When BaSrTi2O6 (barium strontium titanium oxide) in P4/mmm, no. 123 (+1.5% biaxial strain in the (001) plane) is calculated with PBE, the volume is 12.9 Å³/atom. When half-Heusler NiZnSb is calculated with PW91, the theoretical band gap is 0.00 eV. Measurements on Co (P63/mmc) find a saturation moment per atom of 1.72 μB (extrapolated to 0 K). We ran r²SCAN on alpha-Co in P6_3/mmc, no. 194 and found that its magnetic moment is 1.76 μB/atom. When MgS in P63mc is calculated with LDA, the theoretical band gap is 3.21 eV. When Ba3Fe2O5F2 in I4/mmm, no. 139 is calculated with PBE+U, the magnetic moment is 0.00 μB/atom. We ran HSE03 on YInSc2Al2N6 in C2, no. 5 and found that its theoretical smallest direct gap is 2.968 eV. We ran MS2 on CuBiNF in P3m1 and found that its volume is 16.5 Å³/atom. We ran r²SCAN on HfNbAlC (hafnium niobium aluminum carbide) in P-3m1, no. 164 (-1.5% uniaxial strain along [0001]) and found that its lattice constant a is 3.196 Å, its lattice constant c is 13.91 Å, its density is 8.379 g/cm³, its mean distance to the nearest neighbour is 2.379 Å, its shortest distance from Hf to its first shell of neighbours is 2.236 Å and its longest distance from Hf to its first shell of neighbours is 2.236 Å. We ran SCAN on Na4BaS2I2 in P4/mmm, no. 123 (remark: doubtful: it includes the strain energy of another functional's geometry) and found that its formation energy is -1.53 eV/atom. We ran PBE on gamma-Fe2SiO4 (+3% biaxial strain in the (001) plane, other dimensions held) and found that its mean distance to the nearest neighbour is 1.813 Å, its shortest distance from Si to its first shell of neighbours is 1.683 Å and its longest distance from Si to its first shell of neighbours is 1.683 Å. We ran PBE on Nb5MoN6 (niobium molybdenum nitride) in Amm2, no. 38 (-1% uniaxial strain along [010]) and found that its lattice constant a is 5.575 Å, its lattice constant b is 2.939 Å, its lattice constant c is 15.46 Å, its density is 8.450 g/cm³, its mean distance to the nearest neighbour is 2.193 Å and its shortest distance from Nb to its first shell of neighbours is 2.197 Å. When Si3C5 in P-43m, no. 215 (-2.25% biaxial strain in the (001) plane, other dimensions held) is calculated with GFN1-xTB (tight binding), the energy relative to the unstrained cell is 18.76 meV/atom and the mean in-plane stress, positive in tension is -14.49 GPa.